First-principles data

compound & symmetry & system & method & result \\
\hline
CsThS$_2$F & P2$_1$/m & - & r2SCAN+rVV10 & gap slope with pressure -47.1 meV/GPa; calculated gap slope with log volume 1.23 eV; calculated least direct gap slope with log volume 1.20 eV; hydrostatic bulk modulus 26.1 GPa \\
Y(CN$_2$)F & P2$_1$/m & - & r2SCAN shifted to the HSE06 gap & refractive index at long wavelengths 1.96; electronic permittivity 3.85; refractive index at 589 nm 2.01; birefringence at long wavelengths 0.592; birefringence at 589 nm 0.648; Abbe number 31 \\
Pt$_5$Al$_2$Si & Pbam & - & DFT-r2SCAN & field gradient Vzz (Al) 1.96 ×10²¹ V/m²; field gradient's asymmetry (Al) 0.08; quadrupole coupling size (Al) 6.95 MHz; highest NQR line (Al) 2.08 MHz; field gradient Vzz (Si) 3.59 ×10²¹ V/m²; field gradient's asymmetry (Si) 0.61 \\
La$_2$AuZn$_4$Al$_3$ & P-4m2 & - & DFT-r2SCAN & volume 20.1 Å³/atom \\
YSiBO$_5$ & P3$_1$ & - & DFT-r2SCAN & electron mass (in the ab plane) 3.4 m_e; electron mass (along c) 2.6 m_e \\
C4H5N5O2 & P21/c & - & r2SCAN+rVV10 & mean Bader basin volume (C) 7.4 Å³; mean Bader basin volume (H) 2.2 Å³; mean Bader basin volume (O) 17.7 Å³; mean Bader basin volume (N) 15.4 Å³ \\
Mn$_2$Ti$_2$O$_5$Br$_2$ & I4/mmm & - & r2SCAN+U+rVV10 shifted to the HSE06 gap & refractive index at 589 nm (across c) 2.25; refractive index at 589 nm (along c) 2.17 \\
Cm$_3$CoAl$_3$Ge$_2$ & P-62m & - & DFT-r2SCAN & mean Bader basin volume (Cm) 20.6 Å³; mean Bader basin volume (Co) 22.0 Å³; mean Bader basin volume (Al) 13.9 Å³; mean Bader basin volume (Ge) 26.6 Å³ \\
PmCmV2O8 & I-4m2 & - & DFT-r2SCAN & mean electron mass 1.10 m_e \\
In2Sn2Bi & I4/mmm & - & r2SCAN+rVV10 & nearest neighbours (Sn–Sn) 3.25 Å; nearest neighbours (In–Sn) 3.31 Å; nearest neighbours (In–Bi) 3.42 Å \\
Ag$_2$Au$_5$Al$_3$ & C2/c & - & DFT-r2SCAN & energy of formation -0.25 eV/atom \\
Sn4Te3S & Pmn21 & - & r2SCAN+rVV10 & electrons per atom (filled shells, Sn 5s) 1.9; band centre from the valence band top (filled shells, Sn 5s) -6.41 eV; electrons per atom (filled shells, Sn 5p) 1.9; electrons per atom (filled shells, Te 5s) 1.8; band centre from the valence band top (filled shells, Te 5s) -11.65 eV; electrons per atom (filled shells, Te 5p) 4.3 \\
Sc$_2$N & R-3m & - & DFT-r2SCAN & colour CIELAB (L*) 70; colour CIELAB (a*) 2; colour CIELAB (b*) 20; colour CIELAB (C*) 20 \\
Sc$_3$Ir$_2$Pd & P4/mmm & - & DFT-r2SCAN & states at Fermi level with spin-orbit coupling 0.36 per eV per atom \\
La$_2$YZnO & P4/mmm & - & DFT-r2SCAN & field gradient Vzz (La) -8.72 ×10²¹ V/m²; field gradient's asymmetry (La) 0.41; quadrupole coupling size (La) 43.5 MHz; highest NQR line (La) 9.15 MHz; field gradient Vzz (Y) -12.0 ×10²¹ V/m²; field gradient's asymmetry (Y) 0.00 \\
PbFCl-type neodymium oxychloride & - & - & DFT-r2SCAN & hole mass (in the ab plane) 1.8 m_e; hole mass (along c) 7.5 m_e \\
NaBa$_4$Al$_2$B$_8$O$_{18}$Br$_3$ & P4$_2$nm & - & r2SCAN+SOC & valence spin splitting 0.00 meV; conduction spin splitting 0.00 meV \\
TlIrP$_2$S$_7$ & C2 & - & DFT-r2SCAN & distance to the next valence band 0.11 eV \\
Sc5Au3 & P63/mcm & - & DFT-r2SCAN & permittivity at 633 nm (ε1) -1.7; permittivity at 633 nm (ε2) 17 \\
C$_{18}$H$_{32}$Cl$_2$N$_{12}$O$_4$Zn & P-1 & - & r2SCAN+rVV10 shifted to the HSE06 gap & onset of direct absorption at 1 per μm 5.66 eV; calculated onset above band gap 0.15 eV; onset of direct absorption at 10 per μm 5.86 eV; direct absorption at 589 nm 0.00 per μm; efficiency of an ideal solar cell 0.5 μm thick by direct absorption 0.0 % \\
SrNi3Ir2 & Cmcm & 193Ir Mössbauer spectrum & DFT-r2SCAN & isomer shift against Ir metal (Ir) 1.74 mm/s \\
Ba$_2$Mn$_2$NpN$_6$ & R-3m & - & DFT-HSE06 & calculated band gap 0.11 eV \\
BaNi$_2$In$_3$ & Cmcm & - & DFT-r2SCAN & field gradient Vzz (Ba) -9.83 ×10²¹ V/m²; field gradient's asymmetry (Ba) 0.44; quadrupole coupling size (Ba) 56.1 MHz; highest NQR line (Ba) 28.9 MHz; field gradient Vzz (Ni) 1.25 ×10²¹ V/m²; field gradient's asymmetry (Ni) 0.20 \\
FrCoAmSe$_3$ & Cmcm & - & r2SCAN+rVV10 & energy of formation -1.27 eV/atom \\
CeCr$_2$Al$_{20}$ & Fd-3m & - & DFT-r2SCAN & field gradient Vzz (Ce) 0.00 ×10²¹ V/m²; field gradient Vzz (Cr) -1.95 ×10²¹ V/m²; field gradient's asymmetry (Cr) 0.00; quadrupole coupling size (Cr) 7.08 MHz; highest NQR line (Cr) 3.54 MHz \\
NiPtP & Pmn2$_1$ & - & DFT-r2SCAN & mean Bader basin volume (Ni) 10.5 Å³; mean Bader basin volume (Pt) 17.4 Å³; mean Bader basin volume (P) 12.6 Å³ \\
Na$_2$CeUCl$_8$ & P2/m & - & r2SCAN+U & energy of formation -2.31 eV/atom \\
CoFeF$_4$ & P2$_1$/c & - & r2SCAN+U & energy above hull 1 meV/atom; density 4.42 g/cm³ \\
TiV$_2$Sn & P4$_2$/mmc & - & DFT-r2SCAN & elastic constant (C11) 233 GPa; elastic constant (C12) 55.6 GPa; elastic constant (C13) 66.6 GPa; elastic constant (C33) 183 GPa; elastic constant (C44) 49.5 GPa; elastic constant (C66) 44.7 GPa \\
Sc$_4$Pt$_3$Sn & R-3m & - & DFT-r2SCAN & mean Bader basin volume (Sc) 10.7 Å³; mean Bader basin volume (Pt) 27.6 Å³; mean Bader basin volume (Sn) 24.9 Å³ \\
CaNiPtGe2 & I-4m2 & - & DFT-r2SCAN & colour CIELAB (L*) 70; colour CIELAB (a*) 7; colour CIELAB (b*) -3; colour CIELAB (C*) 8 \\
LaAgAsO & P4/nmm & - & DFT-r2SCAN & quadrupole coupling size (O) 0.420 MHz; highest NQR line (O) 0.126 MHz \\